1. Sc4Sb3Se (space group Cmmm, orthorhombic): Ziman's formula (on r2SCAN's electron-phonon coupling, with PBEsol's spin-orbit correction) relative increase in electron-phonon resistivity with temperature at 300 K in r²SCAN (spin-orbit correction included, if any) 0.369 % per K
2. Ta3W2Al (space group P4/mmm), spin-orbit: if heavy: Ziman's formula (on r2SCAN's electron-phonon coupling, with PBEsol's spin-orbit correction) relative increase in electron-phonon resistivity with temperature at 300 K in r²SCAN (spin-orbit correction included, if any) 0.362 % per K
3. Bi2Zr6P (space group P-62m, hexagonal): Ziman's formula (on r2SCAN's electron-phonon coupling, with PBEsol's spin-orbit correction) relative increase in electron-phonon resistivity with temperature at 300 K in r²SCAN (spin-orbit correction included, if any) 0.359 % per K
4. Zr2CI2 (space group R-3m, rhombohedral): Ziman's formula (on r2SCAN's electron-phonon coupling, with PBEsol's spin-orbit correction) relative increase in electron-phonon resistivity with temperature at 300 K in r²SCAN (spin-orbit correction included, if any) 0.421 % per K
5. Cu6PtLi (space group Fm-3m, cubic), spin-orbit: if heavy: Ziman's formula (on r2SCAN's electron-phonon coupling, with PBEsol's spin-orbit correction) relative increase in electron-phonon resistivity with temperature at 300 K in r²SCAN (spin-orbit correction included, if any) 0.364 % per K
6. Pd8LuCa7 (space group Pm-3m, cubic), spin-orbit: if heavy: Ziman's formula (on r2SCAN's electron-phonon coupling, with PBEsol's spin-orbit correction) relative increase in electron-phonon resistivity with temperature at 300 K in r²SCAN (spin-orbit correction included, if any) 0.344 % per K
7. Zr4P3Te2 (space group P-3m1), spin-orbit: if heavy: Ziman's formula (on r2SCAN's electron-phonon coupling, with PBEsol's spin-orbit correction) relative increase in electron-phonon resistivity with temperature at 300 K in r²SCAN (spin-orbit correction included, if any) 0.363 % per K
8. Hf2CdC (space group P63/mmc), spin-orbit: if heavy: Ziman's formula (on r2SCAN's electron-phonon coupling, with PBEsol's spin-orbit correction) relative increase in electron-phonon resistivity with temperature at 300 K in r²SCAN (spin-orbit correction included, if any) 0.381 % per K
9. Sc2SnTe (space group R-3m), spin-orbit: if heavy: Ziman's formula (on r2SCAN's electron-phonon coupling, with PBEsol's spin-orbit correction) relative increase in electron-phonon resistivity with temperature at 300 K in r²SCAN (spin-orbit correction included, if any) 0.368 % per K
10. Os8Hf7Sc (space group Pm-3m, cubic), spin-orbit: if heavy: Ziman's formula (on r2SCAN's electron-phonon coupling, with PBEsol's spin-orbit correction) relative increase in electron-phonon resistivity with temperature at 300 K in r²SCAN (spin-orbit correction included, if any) 0.359 % per K
11. Zr2HfMgY2Li2N7 (space group R3m, rhombohedral), spin-orbit: if heavy: Ziman's formula (on r2SCAN's electron-phonon coupling, with PBEsol's spin-orbit correction) relative increase in electron-phonon resistivity with temperature at 300 K in r²SCAN (spin-orbit correction included, if any) 0.470 % per K
12. Pd8Hf (space group I4/mmm, tetragonal): Ziman's formula (on r2SCAN's electron-phonon coupling, with PBEsol's spin-orbit correction) relative increase in electron-phonon resistivity with temperature at 300 K in r²SCAN (spin-orbit correction included, if any) 0.354 % per K
13. TaIr (space group Cmcm), spin-orbit: if heavy: Ziman's formula (on r2SCAN's electron-phonon coupling, with PBEsol's spin-orbit correction) relative increase in electron-phonon resistivity with temperature at 300 K in r²SCAN (spin-orbit correction included, if any) 0.349 % per K
14. LuNa2S2 (space group P-3m1, trigonal), spin-orbit: if heavy: Ziman's formula (on r2SCAN's electron-phonon coupling, with PBEsol's spin-orbit correction) relative increase in electron-phonon resistivity with temperature at 300 K in r²SCAN (spin-orbit correction included, if any) 0.354 % per K
15. Sc7As5Te2 (space group R-3m), spin-orbit: if heavy: Ziman's formula (on r2SCAN's electron-phonon coupling, with PBEsol's spin-orbit correction) relative increase in electron-phonon resistivity with temperature at 300 K in r²SCAN (spin-orbit correction included, if any) 0.385 % per K
16. MoTa (space group Imma, orthorhombic), spin-orbit: if heavy: Ziman's formula (on r2SCAN's electron-phonon coupling, with PBEsol's spin-orbit correction) relative increase in electron-phonon resistivity with temperature at 300 K in r²SCAN (spin-orbit correction included, if any) 0.369 % per K
17. LuScAl6 (space group Fm-3m), spin-orbit: if heavy: Ziman's formula (on r2SCAN's electron-phonon coupling, with PBEsol's spin-orbit correction) relative increase in electron-phonon resistivity with temperature at 300 K in r²SCAN (spin-orbit correction included, if any) 0.400 % per K
18. YThSb2 (space group I41/amd), spin-orbit: if heavy: Ziman's formula (on r2SCAN's electron-phonon coupling, with PBEsol's spin-orbit correction) relative increase in electron-phonon resistivity with temperature at 300 K in r²SCAN (spin-orbit correction included, if any) 0.349 % per K
19. Pd2Au3 (space group C2/m), spin-orbit: if heavy: Ziman's formula (on r2SCAN's electron-phonon coupling, with PBEsol's spin-orbit correction) relative increase in electron-phonon resistivity with temperature at 300 K in r²SCAN (spin-orbit correction included, if any) 0.349 % per K
20. RbTi4Ge4Te4 (space group Cmmm), spin-orbit: if heavy: Ziman's formula (on r2SCAN's electron-phonon coupling, with PBEsol's spin-orbit correction) relative increase in electron-phonon resistivity with temperature at 300 K in r²SCAN (spin-orbit correction included, if any) 0.378 % per K
21. LaTe (space group P63/mmc), spin-orbit: if heavy: Ziman's formula (on r2SCAN's electron-phonon coupling, with PBEsol's spin-orbit correction) relative increase in electron-phonon resistivity with temperature at 300 K in r²SCAN (spin-orbit correction included, if any) 0.343 % per K
22. ZrHf2MgN4 (space group I4/mmm, tetragonal), spin-orbit: if heavy: Ziman's formula (on r2SCAN's electron-phonon coupling, with PBEsol's spin-orbit correction) relative increase in electron-phonon resistivity with temperature at 300 K in r²SCAN (spin-orbit correction included, if any) 0.436 % per K
23. ThRh2Zn (space group P4/mmm), spin-orbit: if heavy: Ziman's formula (on r2SCAN's electron-phonon coupling, with PBEsol's spin-orbit correction) relative increase in electron-phonon resistivity with temperature at 300 K in r²SCAN (spin-orbit correction included, if any) 0.348 % per K
24. Os3RuTi4 (space group R-3m, rhombohedral): Ziman's formula (on r2SCAN's electron-phonon coupling, with PBEsol's spin-orbit correction) relative increase in electron-phonon resistivity with temperature at 300 K in r²SCAN (spin-orbit correction included, if any) 0.400 % per K